DFT results

Within r2SCAN+rVV10 with HSE06 band edges, a Zn vacancy in ordered ZnTe0.8S0.2 (#44) (2a site, fractional coordinates 0, 0, 0, growth limit where the defect forms most readily) (remark: further charges may be stable) is found to have a defect formation enthalpy with the Fermi energy at midgap of 0.23 eV.